DFT results

We ran r²SCAN on Al2TeSSe [Cc] and found that its volume per atom is 29 A^3/atom. We ran LDA on FeVNb [P4/mmm] (SL with (m, n) = (1, 1)) and found that its volume per atom is 13 A^3/atom.